sodium tetrafluoroaluminate (010) on a Rb₂PtS₂ (001) substrate, lattice match 2 by r²SCAN+rVV10 with HSE06 band edges => valence band offset (film relative to the substrate) -6.27 eV, conduction band offset (film relative to the substrate) 0.615 eV
Fd-3m MgIn2S4(100) on P-3m1 AgScSe2(10-14) by r²SCAN+rVV10 with HSE06 band edges => valence band offset (film relative to the substrate) -1.84 eV, conduction band offset (film relative to the substrate) -0.465 eV
Na₂PtO₂ (001) on a RbPrSe₂ (0001) substrate, lattice match 3 by r²SCAN+rVV10 with HSE06 band edges (remark: 4f levels left out) => valence band offset (film relative to the substrate) 0.501 eV, conduction band offset (film relative to the substrate) 1.17 eV
dicalcium silicate (100) on a tetragonal barium titanate (110) substrate by r²SCAN+rVV10 with HSE06 band edges => valence band offset (film relative to the substrate) 0.0854 eV, conduction band offset (film relative to the substrate) 2.73 eV
lutetium pyrosilicate (110) on a Sr₃P₄ (100) substrate by r²SCAN+rVV10 with HSE06 band edges => valence band offset (film relative to the substrate) -3.15 eV, conduction band offset (film relative to the substrate) 2.07 eV
magnesium oxide (100) on a Bi₂Te₂Se (0001) substrate by r²SCAN+rVV10 with HSE06 band edges => valence band offset (film relative to the substrate) -1.34 eV, conduction band offset (film relative to the substrate) 5.06 eV
barium selenide (100) on a thallium(III) fluoride (010) substrate by r²SCAN+rVV10 with HSE06 band edges => valence band offset (film relative to the substrate) 3.77 eV, conduction band offset (film relative to the substrate) 3.19 eV
KAgO (101) on a hexagonal molybdenum disulfide (0001) substrate by r²SCAN+rVV10 with HSE06 band edges => valence band offset (film relative to the substrate) 0.456 eV, conduction band offset (film relative to the substrate) 1.97 eV
strontium oxide (100) on a calcium tungstate (001) substrate by r²SCAN+rVV10 with HSE06 band edges => valence band offset (film relative to the substrate) 3.25 eV, conduction band offset (film relative to the substrate) 2.45 eV
InGaSb₂ (100) [zincblende (110)] on an indium fluoride (011̄2) substrate by r²SCAN+rVV10 with HSE06 band edges => valence band offset (film relative to the substrate) 5.54 eV, conduction band offset (film relative to the substrate) -0.785 eV
barium orthotitanate (001) on a barium oxide (100) substrate by r²SCAN+rVV10 with HSE06 band edges => valence band offset (film relative to the substrate) -1.34 eV, conduction band offset (film relative to the substrate) 1.20 eV
P63/mmc CuAlO2(11-20) on C2/c Ta2O5(100) by r²SCAN+rVV10 with HSE06 band edges => valence band offset (film relative to the substrate) 2.80 eV, conduction band offset (film relative to the substrate) 1.61 eV